{"formula": "amorphous multicomponent oxide with In, Ga and Zn cations in a mole ratio of 1:2:1", "case": "Ga atom (bonded to 5 O at 1.91 to 2.10 Å), defect-free, quenched sample 1", "xc": "r2SCAN with semicore states", "remark": "such values missed their lab check; a learned potential made the glass", "C_Q(⁷¹Ga) [MHz]": 25.0}
{"formula": "InGaZnO₄ in the amorphous phase", "case": "Ga atom (bonded to 4 O; 3.56 Å from the defect) at an O vacancy holding one H (charge -1; as H on metal; the missing O was bonded to 3 In and 1 Ga; nearest metals In at 2.1 Å, In at 2.3 Å, Ga at 2.4 Å, In at 2.6 Å and Ga at 3.7 Å)", "xc": "DFT-r2SCAN", "remark": "such values missed their lab check; a learned potential made the glass; metals trap two of the electrons, and in HSE06 such forms are almost never as stable as charge +1", "C_Q(⁷¹Ga) [MHz]": 11.8, "quadrupolar asymmetry parameter ηQ": 0.75}